Formula  Space group  System  Functional  Remark  γ$_{surf}$ [J/m2]
MnIn$_{22}$SiAs$_8$Se$_{24}$  No. 8  (010) surface  r2SCAN+rVV10  -  0.53
AuGa15As15I  Cm  (100) surface  r2SCAN  may be polar  0.58
PtRuP$_8$F$_{24}$  No. 160  (01-12) surface  r2SCAN+rVV10  -  0.07
Nb$_2$FeNiSi$_2$  No. 26  (121) surface  r2SCAN  -  2.41
NaAg2Te2  P-3m1  (10-11) surface  r2SCAN  -  0.28
CoAl$_3$  No. 12  (010) surface, non-spin-polarized  r2SCAN  -  1.68
Ga$_2$AlN$_3$  No. 44  (132) surface  r2SCAN  -  2.20
α-Bi2O3  P21/c  (010) surface  r2SCAN  -  0.29
Ba$_4$BiSe$_3$  No. 221  (100) surface  r2SCAN+rVV10  -  0.38
Zn$_7$Ge(SH)$_{16}$  No. 5  (111) surface  r2SCAN  -  0.25
Rh$_2$Ir$_7$HgSn$_8$Bi$_2$  No. 166  (0001) surface  r2SCAN  -  0.35
Ta$_3$NbNi$_2$  No. 42  (133) surface, non-spin-polarized  r2SCAN  -  2.98